{"compound": "ordered In0.75Ga0.25Te0.125Se0.875", "system": "substitutional Si impurity at the In site (site 3 of 6) in a sheet, 1 in 12", "method": "DFT (r2SCAN)", "lattice constant a [Å]": 4.060, "lattice constant b [Å]": 13.73, "geometric thickness (center to center of the outermost atoms) [Å]": 5.430, "⟨dNN⟩ (dopant site, 4-fold coordination) [Å]": 2.471, "relative change in area per atom [%]": 0.050}
{"compound": "wurtz-stannite Cu2CdSiSe4", "system": "substitutional Ta impurity at the Cd site, 1 in 4", "method": "AK13", "remark": "doubtful", "calculated largest energy gap near the Fermi level [eV]": 0.516}
{"compound": "TiAuAl2", "space_group": "P4/mmm", "system": "substitutional Zr impurity at the Ti site, 25% Zr", "method": "hybrid DFT (HSE06)", "average DOS within approximately ±0.4 eV of the Fermi level [states/eV per atom]": 0.361}
{"compound": "Ta3S2", "space_group": "I4/mmm", "system": "neutral interstitial O, 25-atom cell, from the pure elements", "method": "DFT (r2SCAN)", "remark": "doubtful: it includes the strain energy of another functional's geometry", "E_f [eV]": -1.45}
{"compound": "TaMo3Ge4Si4", "space_group": "Pm", "system": "neutral vacancy on the Si sublattice (next to 3 Ge, 3 Mo, 2 Si and 2 Ta), 24-atom cell", "method": "TM", "average DOS within approximately ±0.4 eV of the Fermi level [states/eV per atom]": 0.418}
{"compound": "In3AsS3", "space_group": "Cm", "method": "DFT (r2SCAN)", "remark": "doubtful", "hole conductivity effective mass (directional harmonic mean) [m_0]": 0.710}
{"compound": "Hf5RhSb2", "space_group": "I4/mcm", "method": "DFT-PBEsol", "average DOS within approximately ±0.4 eV of the Fermi level [states/eV per atom]": 0.976}
{"compound": "ordered GaSc1.5Al0.5N2P", "space_group": "Cm", "method": "DFT-PBEsol", "electron effective mass m* [m_0]": 0.46}
{"compound": "YScO2", "space_group": "R-3m", "system": "substitutional vanadium impurity at the Sc site, 1 in 7", "method": "DFT-PBEsol", "remark": "doubtful", "net spin magnetic moment per cell [Bohr magnetons]": 2}
{"compound": "AlB2-type gadolinium diboride", "system": "(11-20) facet, 4.9 Å film", "method": "DFT-PBEsol", "surface energy σ [J/m2]": 2.16}
{"compound": "HfTa3C4", "space_group": "I4/mmm", "system": "neutral Hf vacancy, 32-atom cell, from the pure elements", "method": "MACE-MPA-0 (machine-learned potential)", "E_f [eV]": 5.66}
{"compound": "Pd3Se2", "space_group": "R32", "system": "(0001) facet, 13.0 Å film", "method": "MS1", "work function [eV]": 5.18}
{"compound": "YSc5InN7", "space_group": "Cm", "system": "neutral vacancy on the N sublattice (site 6 of 7), 28-atom cell", "method": "r2SCAN+D3(BJ)-ATM", "calculated largest energy gap near the Fermi level [eV]": 0.682, "calculated gap between the highest occupied and lowest unoccupied levels [eV]": 0.000}
{"compound": "TiRu3RhAl3", "space_group": "P4mm", "system": "(110) facet, 10.6 Å film", "method": "DFT (r2SCAN)", "surface energy σ [J/m2]": 2.46}
{"compound": "Co3PdNi", "space_group": "Cmcm", "system": "(010) facet, 11.2 Å film", "method": "MS-B86bl", "remark": "doubtful: it includes the strain energy of another functional's geometry", "surface energy σ [J/m2]": 1.72}
{"compound": "CsLu2Br7", "space_group": "Cmmm", "method": "DFT (r2SCAN)", "electron effective mass m* [m_0]": 0.84}